First-principles data

We ran optB88-vdW//rev-vdW-DF2 on the reaction Pt(CH3)2(cod)(g) + 1/2 CH3OH(g) → Pt(s) + 5 C2H2(g) + 1/2 CO(g) + 5 H2(g) (cod: 1,5-cyclooctadiene) (remark: this method missed its lab check, putting depositions too far uphill) and found that its electronic reaction energy is 13.02 eV, its reaction free energy with each gas at 1 bar (200 °C) is 5.19 eV, its reaction free energy with each gas at 1 bar (300 °C) is 3.87 eV and its reaction free energy with each gas at 1 bar (400 °C) is 2.52 eV.
We ran optB88-vdW//rev-vdW-DF2 on the reaction 5 MoOCl4(g) + 26 SiH2I2(g) → Mo5Si3(s) + 5 SiCl4(g) + 13 SiI4(g) + 5 SiO(g) + 26 H2(g) (remark: this method missed its lab check, putting depositions too far uphill) and found that its electronic reaction energy is -7.46 eV, its reaction free energy with each gas at 1 bar (200 °C) is -15.75 eV, its reaction free energy with each gas at 1 bar (300 °C) is -17.27 eV and its reaction free energy with each gas at 1 bar (400 °C) is -18.83 eV.
When the reaction Sc(MeCp)3(g) + Si2Cl6(g) → ScSi(s) + 1/2 MeCpH(g) + 5/2 cyclo[C(CH2)CHCHCHCH](g) + SiCl4(g) + 2 HCl(g) (MeCpH: 1-methylcyclopentadiene) is calculated with optB88-vdW//rev-vdW-DF2 (remark: this method missed its lab check, putting depositions too far uphill), the electronic reaction energy is 6.48 eV, the reaction free energy with each gas at 1 bar (200 °C) is 3.28 eV, the reaction free energy with each gas at 1 bar (300 °C) is 2.70 eV and the reaction free energy with each gas at 1 bar (400 °C) is 2.13 eV.
When the reaction W((CH3)3CN)2(N(CH3)2)2(g) + 4 N2H4(g) → W(s) + 12 HCN(g) + 17 H2(g) is calculated with optB88-vdW//rev-vdW-DF2 (remark: this method missed its lab check, putting depositions too far uphill), the electronic reaction energy is 19.95 eV, the reaction free energy with each gas at 1 bar (200 °C) is -0.33 eV, the reaction free energy with each gas at 1 bar (300 °C) is -3.63 eV and the reaction free energy with each gas at 1 bar (400 °C) is -6.96 eV.
We ran optB88-vdW//rev-vdW-DF2 on the reaction Ni(CH2CHCH2)2(g) + 2 SiH2I2(g) → NiSi(s) + SiI4(g) + 2 C2H4(g) + C2H2(g) + 2 H2(g) (remark: this method missed its lab check, putting depositions too far uphill) and found that its electronic reaction energy is 0.75 eV, its reaction free energy with each gas at 1 bar (200 °C) is -1.24 eV, its reaction free energy with each gas at 1 bar (300 °C) is -1.62 eV and its reaction free energy with each gas at 1 bar (400 °C) is -1.99 eV.
When the reaction MoO2Cl2(g) + 3/2 H2(g) + NH3(g) → MoN(s) + 2 HCl(g) + 2 H2O(g) is calculated with r2SCAN+rVV10//rev-vdW-DF2 (remark: this method missed its lab check, putting depositions too far uphill), the electronic reaction energy is 0.14 eV, the reaction free energy with each gas at 1 bar (200 °C) is -0.07 eV, the reaction free energy with each gas at 1 bar (300 °C) is -0.12 eV and the reaction free energy with each gas at 1 bar (400 °C) is -0.18 eV.
We ran r2SCAN+rVV10//rev-vdW-DF2 on the reaction Co(iPr-amd)2(g) → Co(s) + HiPr-amd(g) + CH3CH(CH3)NCCH2(g) + CH3CN(g) + 1/2 C2H4(g) + H2(g) (HiPr-amd: N,N'-diisopropylacetamidine, iPr-amd: N,N'-diisopropylacetamidinate) (remark: this method missed its lab check, putting depositions too far uphill) and found that its electronic reaction energy is 3.07 eV, its reaction free energy with each gas at 1 bar (200 °C) is -0.20 eV, its reaction free energy with each gas at 1 bar (300 °C) is -0.79 eV and its reaction free energy with each gas at 1 bar (400 °C) is -1.37 eV.
When the reaction 2.362 W(s) + CH3CH2OH(g) → 0.02128 W17O47(s) + 2 WC(s) + 3 H2(g) is calculated with optB88-vdW//rev-vdW-DF2 (remark: not checked against measurements), the electronic reaction energy is -1.32 eV, the reaction free energy with each gas at 1 bar (200 °C) is -2.79 eV, the reaction free energy with each gas at 1 bar (300 °C) is -2.96 eV and the reaction free energy with each gas at 1 bar (400 °C) is -3.14 eV.
When the reaction Ti(N(CH3)2)3Cp(g) + Si2H6(g) → TiSi2(s) + CpH(g) + 3 CH3NCH2(g) + 4 H2(g) is calculated with optB88-vdW//rev-vdW-DF2 (remark: this method missed its lab check, putting depositions too far uphill), the electronic reaction energy is 4.25 eV, the reaction free energy with each gas at 1 bar (200 °C) is -0.15 eV, the reaction free energy with each gas at 1 bar (300 °C) is -0.94 eV and the reaction free energy with each gas at 1 bar (400 °C) is -1.74 eV.
When the reaction MoH2Cp2(g) + 9 O2(g) → Mo(s) + 8 CO2(g) + 2 CO(g) + 6 H2(g) is calculated with rev-vdW-DF2 (remark: this method missed its lab check, putting depositions too far uphill), the electronic reaction energy is -34.08 eV, the reaction free energy with each gas at 1 bar (200 °C) is -38.35 eV, the reaction free energy with each gas at 1 bar (300 °C) is -39.09 eV and the reaction free energy with each gas at 1 bar (400 °C) is -39.84 eV.
When the reaction IrCp(CO)2(g) + 11/4 O3(g) → Ir(s) + 3/4 CpH(g) + 5/4 CO2(g) + 2 CO(g) + 11/4 O2(g) + 1/4 H2O(g) is calculated with r2SCAN+rVV10//rev-vdW-DF2 (remark: this method missed its lab check, putting depositions too far uphill), the electronic reaction energy is -9.30 eV, the reaction free energy with each gas at 1 bar (200 °C) is -11.59 eV, the reaction free energy with each gas at 1 bar (300 °C) is -12.05 eV and the reaction free energy with each gas at 1 bar (400 °C) is -12.51 eV.
We ran optB88-vdW//rev-vdW-DF2 on the reaction of gaseous MoF6 with 14/3 equivalents of gaseous SiH3Cl to give solid MoSi2, 7/6 SiCl4(g), 3/2 SiF4(g) and 7 H2(g) (remark: this method missed its lab check, putting depositions too far uphill) and found that its electronic reaction energy is -7.67 eV, its reaction free energy with each gas at 1 bar (200 °C) is -9.46 eV, its reaction free energy with each gas at 1 bar (300 °C) is -9.79 eV and its reaction free energy with each gas at 1 bar (400 °C) is -10.13 eV.
When the gas-to-solid reaction forming one TiSi(s) from Ti(C6H6)2(g) and 1/2 Si2H6(g), with 2 C6H6(g) and 3/2 H2(g) as by-products is calculated with optB88-vdW//rev-vdW-DF2 (remark: this method missed its lab check, putting depositions too far uphill), the electronic reaction energy is -1.61 eV, the reaction free energy with each gas at 1 bar (200 °C) is -2.73 eV, the reaction free energy with each gas at 1 bar (300 °C) is -2.95 eV and the reaction free energy with each gas at 1 bar (400 °C) is -3.18 eV.
We ran RPBE//rev-vdW-DF2 on the reaction Ni(tmeda)Cl2(g) + H2O2(g) → Ni(s) + tmeda(g) + O2(g) + 2 HCl(g) (tmeda: tetramethylethylenediamine) (remark: this method missed its lab check, putting depositions too far uphill) and found that its electronic reaction energy is 1.55 eV, its reaction free energy with each gas at 1 bar (200 °C) is -0.24 eV, its reaction free energy with each gas at 1 bar (300 °C) is -0.55 eV and its reaction free energy with each gas at 1 bar (400 °C) is -0.85 eV.
When the reaction Co(acac)3(g) + 2 SiH3N(CH3)2(g) → CoSi2(s) + 9/5 CH2CCCCH2(g) + 2 CH3NCH2(g) + 6 CO(g) + 109/10 H2(g) (acac: acetylacetonate) is calculated with RPBE//rev-vdW-DF2 (remark: this method missed its lab check, putting depositions too far uphill), the electronic reaction energy is 15.23 eV, the reaction free energy with each gas at 1 bar (200 °C) is 0.62 eV, the reaction free energy with each gas at 1 bar (300 °C) is -1.88 eV and the reaction free energy with each gas at 1 bar (400 °C) is -4.40 eV.
We ran rev-vdW-DF2 on the reaction Ru(CH3)Cp(CO)2(g) + 8 CH3CH(CH3)OH(g) → Ru(s) + 8 CH3C(CH3)O(g) + 2 CO(g) + 6 CH4(g) (remark: this method missed its lab check, putting depositions too far uphill) and found that its electronic reaction energy is 0.83 eV, its reaction free energy with each gas at 1 bar (200 °C) is -5.48 eV, its reaction free energy with each gas at 1 bar (300 °C) is -6.62 eV and its reaction free energy with each gas at 1 bar (400 °C) is -7.74 eV.
When the reaction 2 Ni(iPr-dad)2(g) + 3 AlH3(N(CH3)3)(g) → Ni2Al3(s) + 3 N(CH3)3(g) + 32/3 CH3CCH(g) + 19/6 H2(g) + 8 NH3(g) (iPr-dad: 1,4-diisopropyl-1,4-diazabutadiene) is calculated with RPBE//rev-vdW-DF2 (remark: this method missed its lab check, putting depositions too far uphill), the electronic reaction energy is 10.39 eV, the reaction free energy with each gas at 1 bar (200 °C) is -6.43 eV, the reaction free energy with each gas at 1 bar (300 °C) is -9.66 eV and the reaction free energy with each gas at 1 bar (400 °C) is -12.87 eV.
When the reaction Cu(hfac)(cod)(g) + 18/5 H2O(g) → Cu(s) + cod(g) + 14/5 CO2(g) + 11/10 C2H2(g) + 6 HF(g) (cod: 1,5-cyclooctadiene, hfac: hexafluoroacetylacetonate) is calculated with optB88-vdW//rev-vdW-DF2 (remark: this method missed its lab check, putting depositions too far uphill), the electronic reaction energy is 0.68 eV, the reaction free energy with each gas at 1 bar (200 °C) is -4.22 eV, the reaction free energy with each gas at 1 bar (300 °C) is -5.16 eV and the reaction free energy with each gas at 1 bar (400 °C) is -6.10 eV.
We ran r2SCAN+rVV10//rev-vdW-DF2 on the reaction RuH2(PF3)4(g) + AlH3(N(CH3)3)(g) → RuAl(s) + N(CH3)3(g) + 4 PF3(g) + 5/2 H2(g) (remark: this method missed its lab check, putting depositions too far uphill) and found that its electronic reaction energy is 1.82 eV, its reaction free energy with each gas at 1 bar (200 °C) is -2.26 eV, its reaction free energy with each gas at 1 bar (300 °C) is -3.03 eV and its reaction free energy with each gas at 1 bar (400 °C) is -3.80 eV.
We ran RPBE//rev-vdW-DF2 on the reaction 21/5 Ti5Si3(s) + SiH3CH3(g) → 17/5 Ti5Si4(s) + 3 TiH2(s) + TiC(s) (remark: not checked against measurements) and found that its electronic reaction energy is -2.40 eV, its reaction free energy with each gas at 1 bar (200 °C) is -1.27 eV, its reaction free energy with each gas at 1 bar (300 °C) is -1.00 eV and its reaction free energy with each gas at 1 bar (400 °C) is -0.74 eV.
When the reaction 21/2 ScSi(s) + Sc(Me-amd)Cp2(g) → 19/2 ScH2(s) + 2 ScN(s) + 21/2 SiC(s) + 7/2 C(s) (Me-amd: N,N'-dimethylacetamidinate) is calculated with RPBE//rev-vdW-DF2 (remark: this method missed its lab check, putting depositions too far uphill), the electronic reaction energy is -5.65 eV, the reaction free energy with each gas at 1 bar (200 °C) is -4.78 eV, the reaction free energy with each gas at 1 bar (300 °C) is -4.20 eV and the reaction free energy with each gas at 1 bar (400 °C) is -3.63 eV.